Calculated properties

Q: What does r2SCAN, from the optical spectrum give for fluorite-type AuIn2?
A: The intraband plasma frequency is 7.55 eV.

Q: What does r2SCAN, from the optical spectrum give for BaAl6Ge2 in #123 (wavelength: 354, thickness: 10)?
A: The intraband plasma frequency is 5.74 eV.

Q: What does r2SCAN+rVV10, from the optical spectrum give for YGa2 in #191?
A: The intraband plasma frequency is 4.82 eV.

Q: What does r2SCAN, from the optical spectrum give for Ba8Ge in Fm-3m?
A: The intraband plasma frequency is 1.47 eV.

Q: What does PBEsol, from the optical spectrum give for Li2ScBi in #225 (wavelength: 300, thickness: 10)?
A: The intraband plasma frequency is 5.11 eV.

Task: estimate the r2SCAN, from the optical spectrum result for β-LiAl in #227.
Answer: intraband plasma frequency 2.61 eV

Q: What does r2SCAN+rVV10, from the optical spectrum give for Rb2BiSe6 in R-3?
A: The intraband plasma frequency is 2.06 eV.

Q: What does r2SCAN, from the optical spectrum give for CaGa in Pm-3m?
A: The intraband plasma frequency is 6.65 eV.

Q: What does r2SCAN, from the optical spectrum give for C15 CaPt2?
A: The intraband plasma frequency is 4.89 eV.

Q: What does r2SCAN+rVV10, from the optical spectrum give for Ti2O3F in #123?
A: The intraband plasma frequency is 4.06 eV.

Task: estimate the r2SCAN, from the optical spectrum result for Sc2Hf3Ti7N12 in P4/mmm.
Answer: intraband plasma frequency 6.38 eV

Task: estimate the r2SCAN+rVV10, from the optical spectrum result for Mg2Ga2N in #164 (wavelength: 376, thickness: 10).
Answer: intraband plasma frequency 6.20 eV

Q: What does PBEsol, from the optical spectrum give for PtAlGe in #216 (wavelength: 633, thickness: 10)?
A: The intraband plasma frequency is 6.81 eV.

Q: What does r2SCAN, from the optical spectrum give for Au2Ga2Sn in #139?
A: The intraband plasma frequency is 7.82 eV.

Task: estimate the r2SCAN, from the optical spectrum result for Li2Mg2HgCd5 in #166.
Answer: intraband plasma frequency 6.59 eV

Q: What does r2SCAN+rVV10, from the optical spectrum give for Ta2Se in #129?
A: The intraband plasma frequency is 2.88 eV.

Task: estimate the r2SCAN, from the optical spectrum result for CaPdBN in #129.
Answer: intraband plasma frequency 1.61 eV

Q: What does r2SCAN+rVV10, from the optical spectrum give for LiIn3Bi in P4mm (wavelength: 532, thickness: 10)?
A: The intraband plasma frequency is 6.91 eV.

Task: estimate the r2SCAN, from the optical spectrum result for eta-MgZn2 in #194.
Answer: intraband plasma frequency 5.34 eV

Task: estimate the r2SCAN, from the optical spectrum result for TaW2Te6 in #8 (wavelength: 633, thickness: 10).
Answer: intraband plasma frequency 2.05 eV

Task: estimate the r2SCAN, from the optical spectrum result for SrCuGa in #187.
Answer: intraband plasma frequency 5.74 eV

Q: What does r2SCAN, from the optical spectrum give for NiCuBe2 in #225?
A: The intraband plasma frequency is 8.56 eV.

Task: estimate the r2SCAN, from the optical spectrum result for CaPtAs in #187.
Answer: intraband plasma frequency 5.23 eV

Q: What does r2SCAN+rVV10, from the optical spectrum give for MgInN in #164?
A: The intraband plasma frequency is 5.23 eV.